r2SCAN+rVV10 predicts that a slab model of the orthorhombic Pca21 Hf<sub>0.5</sub>Zr<sub>0.5</sub>O<sub>2</sub> (101) surface (free-standing, 8 cation layers) (polar axis ∥ c, Hf–Zr alternating planes, +1.5% biaxial strain, 1(OH⁻ on +P face + H⁺ on −P face) per 38 Å²) (remark: not checked against measurements) has an effective coordination number in cation layer 1 (counted from the polarization's positive face) of 5.6, an effective coordination number in cation layer 2 (counted from the polarization's positive face) of 6.3, an effective coordination number in cation layer 3 (counted from the polarization's positive face) of 6.8, an effective coordination number in cation layer 4 (counted from the polarization's positive face) of 6.8, an effective coordination number in cation layer 5 (counted from the polarization's positive face) of 6.8 and an effective coordination number in cation layer 6 (counted from the polarization's positive face) of 6.7.